compound & method & remark & result \\
\hline
ZnAl2Se4(100) with an AlAs(100) overlayer & r2SCAN+rVV10 & - & work of separation per unit area 2.31 J/m^2; shortest nearest-neighbour distance across the interface 2.36 Å; dipole-induced potential shift at the interface 0.02 eV \\
MoO3(100) with a MnPd(110) overlayer & r2SCAN+rVV10 & this method failed a lab check: work of separation & work of separation per unit area 1.57 J/m^2 \\
MgCl2(0001) with a Ba3P4(010) overlayer & r2SCAN+rVV10 & - & work of separation per unit area 0.20 J/m^2; shortest nearest-neighbour distance across the interface 3.40 Å; dipole-induced potential shift at the interface 0.22 eV \\
Y2SiO5(−111)/Re(0001) interface & r2SCAN+rVV10 & this method failed a lab check: a work of adhesion's change between two substrates & interface separation energy 1.30 J/m^2; effective work of adhesion min(W_sep, 2γ_metal) 1.30 J/m^2; Young contact angle θ_Y 127 degrees \\
Sr3SiO(010) with a PtCoO2(0001) overlayer & r2SCAN+rVV10 & this method failed a lab check: work of separation & work of separation per unit area 2.72 J/m^2 \\
NaMgF3(010) with a ZrSi2(010) overlayer & r2SCAN+rVV10 & this method failed a lab check: work of separation & work of separation per unit area 1.21 J/m^2 \\
Ge(110) with a SiB3(110) overlayer & r2SCAN+rVV10 & - & work of separation per unit area 2.39 J/m^2; shortest nearest-neighbour distance across the interface 2.06 Å; dipole-induced potential shift at the interface -0.60 eV \\
anatase-type TiO2(001)/Co(0001) interface & r2SCAN+rVV10 & this method failed a lab check: a work of adhesion's change between two substrates & interface separation energy 1.46 J/m^2; effective work of adhesion min(W_sep, 2γ_metal) 1.46 J/m^2; Young contact angle θ_Y 115 degrees \\